Calculated properties

* HfZr<sub>2</sub>VS<sub>8</sub> (#38): GGA-PBEsol theoretical density 4.105 g/cm^3, average nearest-neighbor distance ⟨d<sub>NN</sub>⟩ 2.402 angstrom, length of lattice vector a 3.556 angstrom, unit cell dimension b 9.870 angstrom, c-axis lattice parameter 15.41 angstrom, average of the 2 shortest interatomic distances from the S site 2.443 angstrom
* PtPdNi<sub>2</sub>Si<sub>4</sub> (#6), +0.8% equibiaxial strain in (010): GGA-PBEsol length of lattice vector a 5.385 angstrom, unit cell dimension b 3.392 angstrom, c-axis lattice parameter 5.834 angstrom, theoretical density 8.277 g/cm^3, average nearest-neighbor distance ⟨d<sub>NN</sub>⟩ 2.325 angstrom, shortest center-to-vertex distance in the Si coordination polyhedron 2.300 angstrom
* Pb<sub>3</sub>HfSn<sub>2</sub>O<sub>9</sub> (#65), in the unit cell of Pb<sub>3</sub>HfTi<sub>2</sub>O<sub>9</sub>: r2SCAN meta-GGA (remark: doubtful) conduction-band effective mass 0.30 m₀
* GeSi<sub>7</sub>C<sub>8</sub> (#156): SevenNet-0 (machine-learned potential) lowest zone-center optical phonon frequency (negative if imaginary) 81.56 cm-1
* GeZr2TiO8 (C2/m): GGA-PBE conduction-band effective mass 0.71 m₀
* In2AlGaAs4 (Pm), +0.75% biaxial strain in the (010) plane: GGA-PBE calculated bandgap 0.00 eV
* HgZnSn<sub>2</sub>O<sub>6</sub> (#146): PET-OMAD-S (machine-learned potential) V/N 12.3 Å³/atom
* Sn<sub>2</sub>SeS<sub>3</sub>, sheet, biaxial strain ε<sub>∥</sub> = +0.75%: revPBE ionization potential (IP) 6.51 eV
* TaV<sub>2</sub>MoO<sub>6</sub> (#146): GGA-PBEsol (remark: doubtful) magnetic moment per atom 0.30 μB/atom
* GaBNAs (#187): PBE+D3(BJ) calculated E<sub>g</sub>^dir 0.637 eV
* Sn<sub>5</sub>S<sub>3</sub>Se<sub>7</sub> (#8), +1.6% equibiaxial strain in (010): PBE+D3(BJ) length of lattice vector a 13.80 angstrom, unit cell dimension b 3.768 angstrom, c-axis lattice parameter 14.68 angstrom, theoretical density 5.417 g/cm^3, average nearest-neighbor distance ⟨d<sub>NN</sub>⟩ 2.670 angstrom, shortest center-to-vertex distance in the Sn coordination polyhedron 2.603 angstrom
* Ga<sub>4</sub>As<sub>3</sub>Bi (#25): GFN1-xTB (tight binding) V/N 27.2 Å³/atom
* YSc<sub>2</sub>AlN<sub>4</sub> (#119), +1.5% equibiaxial strain in (001): GGA-PBEsol (remark: doubtful: the gap is so narrow that the bands may be inverted) directional harmonic mean hole mass ⟨1/m<sub>h</sub>*⟩⁻¹ 0.385 m₀
* Sc<sub>3</sub>Al<sub>2</sub>N<sub>5</sub> (#12), -3% equibiaxial strain in (100): GGA-PBEsol (remark: doubtful: the gap is so narrow that the bands may be inverted) directional harmonic mean hole mass ⟨1/m<sub>h</sub>*⟩⁻¹ 0.411 m₀
* Nb<sub>2</sub>VN<sub>3</sub> (#71), external pressure of 3 GPa: WC mean density of states in a window of roughly ±0.2 eV centred on E<sub>F</sub> 0.590 states/eV per atom, near-E<sub>F</sub> spin polarization 16.44 %, maximum site-projected spin moment 0.785 μ_B
* Lu<sub>2</sub>ScInN<sub>4</sub> (#119): GGA-PBEsol formation energy -1.42 eV atom⁻¹
* ZrSi<sub>3</sub>O<sub>8</sub> (#71): r2SCAN meta-GGA calculated bandgap 3.77 eV
* NaMg2As2 (R-3m): rev-vdW-DF2 (remark: without LO-TO splitting) top zone-centre optical mode 298 cm-1
* ZnAl2SiO6 (P-6m2), at 3 GPa: revPBE V/N 10.3 Å³/atom
* Ga4Se3S (R3m): PBE+D3(BJ) V/N 23.7 Å³/atom
* CaCrCl<sub>5</sub> (#15), (001)-layered antiferromagnetic order: GGA-PBEsol V/N 23.9 Å³/atom
* Hf<sub>3</sub>VCN<sub>3</sub> (#107): GGA-PBEsol (remark: doubtful) mean density of states in a window of roughly ±0.2 eV centred on E<sub>F</sub> 0.419 states/eV per atom
* GeSiO<sub>4</sub> (#65), -1% [100] uniaxial strain: mBJ calculated E<sub>g</sub>^dir 4.828 eV
* LiLaTi<sub>2</sub>O<sub>6</sub> (#121): PBEsol0 calculated bandgap 4.25 eV
* MnNbO4 (Cmmm): GGA-PBEsol (remark: not the ground state) Debye temperature from elastic wave velocities 564.8 K
* Pb<sub>4</sub>SnSe<sub>5</sub> (#139), -1.6% [001] uniaxial strain: GGA-PBE length of lattice vector a 4.383 angstrom, c-axis lattice parameter 30.45 angstrom, theoretical density 7.621 g/cm^3, average nearest-neighbor distance ⟨d<sub>NN</sub>⟩ 3.026 angstrom, shortest center-to-vertex distance in the Se coordination polyhedron 2.990 angstrom, longest center-to-vertex distance in the Se coordination polyhedron 3.099 angstrom
* MgCdZnO<sub>3</sub> (#156), +2% equibiaxial strain in (11-20): GGA-PBEsol conduction-band effective mass 0.19 m₀
* wurtzite BeO (P63mc), +1% biaxial strain in the (0001) plane: r2SCAN meta-GGA E<sub>strained</sub> − E<sub>unstrained</sub> 2.278 meV/atom, average in-plane stress (tensile positive) 5.225 GPa
* Ga<sub>3</sub>NP<sub>2</sub> (#156): PBEsol+D3(BJ) V/N 17.0 Å³/atom
* CaGe<sub>4</sub>S<sub>5</sub> (#139): PET-OMat-S (machine-learned potential) lowest zone-center optical phonon frequency (negative if imaginary) -126.9 cm-1
* CsCl-type RuSi (Pm-3m), at 12 GPa: GGA-PBE mean density of states in a window of roughly ±0.2 eV centred on E<sub>F</sub> 0.111 states/eV per atom
* zincblende ZnSe (#216), -2.25% equibiaxial strain in (110): HSE06@PBE calculated E<sub>g</sub>^dir 2.361 eV [measured: unstrained ZnSe (zincblende, F-43m): band gap = 2.7 eV (298 K)]